First-principles data

Formula	Space group	System	Theory	Remark	Result
Si	#227	ordered As-for-Si substitution (1 per 16 Si sites), Si₁₅As (F-43m), uncharged cell, stretched in the [111] direction with all other strains free to relax	r²SCAN	-	volume change at 15% tensile strain 10.7 %; volume change at 17.5% tensile strain 12.9 %; volume change at 20% tensile strain 15.3 %; volume change at 22.5% tensile strain 17.9 %
SiC	P63mc	4H polytype, in compression along [0001], other stresses relaxed	r²SCAN	-	change in volume when compressed to 12% strain -9.0 %; change in volume when compressed to 14% strain -10.2 %; change in volume when compressed to 16% strain -11.4 %; change in volume when compressed to 18% strain -12.3 %; change in volume when compressed to 20% strain -13.1 %; change in volume when compressed to 21% strain -13.5 %
CdTe	F-43m	in tension along [100], other stresses relaxed	r²SCAN	past the first instability in r2SCAN	volume change at 32.5% tensile strain 9.5 %; volume change at 35% tensile strain 10.6 %; volume change at 37.5% tensile strain 11.8 %; volume change at 40% tensile strain 12.8 %; volume change at 42.5% tensile strain 13.0 %; volume change at 45% tensile strain 12.7 %
AlN	#186	wurtzite phase, under pure shear stress on the (0001) plane in the [2-1-10] direction	r²SCAN	-	relative volume change at 21% shear strain -0.9 %; relative volume change at 24.5% shear strain -1.5 %; relative volume change at 26.1% shear strain -1.8 %; relative volume change at 28% shear strain -2.3 %; relative volume change at 31.5% shear strain -3.3 %
NiAl	Pm-3m	in hydrostatic tension	r²SCAN	past the first instability in r2SCAN	relative volume change at 10% mean linear strain 33.1 %; relative volume change at 12% mean linear strain 40.5 %; relative volume change at 14% mean linear strain 48.2 %; relative volume change at 16% mean linear strain 56.1 %; relative volume change at 18% mean linear strain 64.3 %; relative volume change at 20% mean linear strain 72.8 %
Rh	Fm-3m	in uniaxial strain normal to (111), lateral lattice held	r²SCAN	run without spin, though a magnetic state lies lower at the highest stress; past the first instability in r2SCAN	volume change at 12% tensile strain 12.0 %; volume change at 15% tensile strain 15.0 %; volume change at 18% tensile strain 18.0 %; volume change at 21% tensile strain 21.0 %; volume change at 24% tensile strain 24.0 %; volume change at 27% tensile strain 27.0 %
GaN	#186	B4 structure, biaxial tension with εxx = εyy and σzz = 0, z ⊥ (11-20)	r²SCAN	-	volumetric strain under a biaxial strain of 0.8% 1.1 %; volumetric strain under a biaxial strain of 2% 2.9 %; volumetric strain under a biaxial strain of 4% 6.0 %; volumetric strain under a biaxial strain of 6% 9.3 %; volumetric strain under a biaxial strain of 8% 12.9 %; volumetric strain under a biaxial strain of 10% 16.6 %
MoSi₂	#139	C11b structure, [001] tension at a constant hydrostatic pressure of 4 GPa, other stress components relaxed, stress and strain relative to the hydrostatic state	r²SCAN	-	volume change at 1% tensile strain 0.6 %; volume change at 2.5% tensile strain 1.6 %; volume change at 5% tensile strain 3.2 %; volume change at 7.5% tensile strain 4.8 %; volume change at 10% tensile strain 6.3 %
Fe	#229	sheared along [1-11] on (110), cell otherwise free to relax	GGA-PBEsol	-	relative volume change at 1.4% shear strain 0.0 %; relative volume change at 3.5% shear strain 0.0 %; relative volume change at 7% shear strain 0.2 %; relative volume change at 10.5% shear strain 0.6 %; relative volume change at 14% shear strain 1.1 %; relative volume change at 17.5% shear strain 1.5 %
WSi2	I4/mmm	C11b structure, in biaxial tension in (001), equal strains in the plane, free along its normal	r²SCAN	-	volumetric strain under a biaxial strain of 12% 22.0 %
C	#227	under uniaxial strain perpendicular to (110), in-plane lattice parameters fixed	r²SCAN	-	volume change at 18% tensile strain 18.0 %
Al	#225	tensile axis [111], superimposed isotropic tension held at 2 GPa, remaining stresses relaxed, with the hydrostatically expanded crystal as the stress and strain reference	r²SCAN	past the first instability in r2SCAN	volume change at 17.5% tensile strain 11.2 %; volume change at 20% tensile strain 13.1 %; volume change at 22.5% tensile strain 15.1 %; volume change at 25% tensile strain 17.1 %; volume change at 27.5% tensile strain 19.1 %
TaN	#187	WC-type, uniaxial strain perpendicular to (10-10), lateral lattice parameters fixed	r²SCAN	-	volume change at 18% tensile strain 18.0 %; volume change at 21% tensile strain 21.0 %; volume change at 24% tensile strain 24.0 %
GaAs	F-43m	in biaxial tension in (100), equal strains in the plane, free along its normal	r²SCAN	-	volumetric strain under a biaxial strain of 12% 11.2 %; volumetric strain under a biaxial strain of 14% 12.2 %; volumetric strain under a biaxial strain of 16% 12.7 %; volumetric strain under a biaxial strain of 18% 12.4 %; volumetric strain under a biaxial strain of 20% 11.2 %; volumetric strain under a biaxial strain of 21.1% 10.0 %
TiN	Fm-3m	in uniaxial strain normal to (111), lateral lattice held	r²SCAN	past the first instability in r2SCAN	volume change at 15% tensile strain 15.0 %; volume change at 18% tensile strain 18.0 %; volume change at 21% tensile strain 21.0 %; volume change at 24% tensile strain 24.0 %; volume change at 27% tensile strain 27.0 %; volume change at 30% tensile strain 30.0 %
Ge	#227	under uniaxial strain perpendicular to (110), in-plane lattice parameters fixed	r²SCAN	-	volume change at 1.2% tensile strain 1.2 %; volume change at 3% tensile strain 3.0 %; volume change at 6% tensile strain 6.0 %; volume change at 9% tensile strain 9.0 %; volume change at 12% tensile strain 12.0 %; volume change at 15% tensile strain 15.0 %
InP	#216	under [211] uniaxial tensile stress	r²SCAN	-	volume change at 1% tensile strain 0.4 %; volume change at 2.5% tensile strain 1.1 %; volume change at 5% tensile strain 2.3 %; volume change at 7.5% tensile strain 3.5 %; volume change at 10% tensile strain 4.7 %; volume change at 12.5% tensile strain 6.1 %
TiSi₂	#70	C54 structure, axes b < a < c, in biaxial tension in (100), equal strains in the plane, free along its normal	r²SCAN	-	volumetric strain under a biaxial strain of 0.8% 1.5 %; volumetric strain under a biaxial strain of 2% 3.8 %; volumetric strain under a biaxial strain of 4% 7.6 %; volumetric strain under a biaxial strain of 6% 11.5 %; volumetric strain under a biaxial strain of 8% 15.3 %
MgO	#225	under [110] uniaxial tensile stress	r²SCAN	-	volume change at 1% tensile strain 0.7 %; volume change at 2.5% tensile strain 1.6 %; volume change at 5% tensile strain 3.4 %; volume change at 7.5% tensile strain 5.1 %; volume change at 10% tensile strain 7.0 %; volume change at 12.5% tensile strain 8.9 %
SiO₂	#152	α-quartz structure, uniaxial tension along [10-10], all other stress components relaxed	r²SCAN	-	volume change at 27.5% tensile strain 5.9 %; volume change at 30% tensile strain 6.2 %; volume change at 32.5% tensile strain 6.5 %; volume change at 35% tensile strain 6.9 %; volume change at 37.5% tensile strain 7.2 %; volume change at 40% tensile strain 7.6 %
RuAl	#221	under [111] uniaxial tensile stress	r²SCAN	run without spin, though a magnetic state lies lower at the highest stress	volume change at 1% tensile strain 0.5 %; volume change at 2.5% tensile strain 1.2 %; volume change at 5% tensile strain 2.4 %; volume change at 7.5% tensile strain 3.6 %; volume change at 10% tensile strain 4.8 %; volume change at 12.5% tensile strain 5.8 %
Ga2O3	C2/m	β-gallia-type structure, axes b < c < a, β = 104°, in tension along [100], other stresses relaxed	r²SCAN	-	volume change at 11.2% tensile strain 5.4 %; volume change at 12.5% tensile strain 6.5 %
Ru	#194	tensile axis [0001], superimposed isotropic tension held at 2 GPa, remaining stresses relaxed, with the hydrostatically expanded crystal as the stress and strain reference	r²SCAN	-	volume change at 1% tensile strain 0.5 %; volume change at 2.5% tensile strain 1.4 %; volume change at 5% tensile strain 3.0 %
CoSi₂	#225	CaF2-type, under uniaxial tensile stress along [110]	r²SCAN	past the first instability in r2SCAN	volume change at 15% tensile strain 8.9 %; volume change at 16.2% tensile strain 9.7 %; volume change at 16.9% tensile strain 10.1 %; volume change at 17.2% tensile strain 10.2 %; volume change at 17.5% tensile strain 8.1 %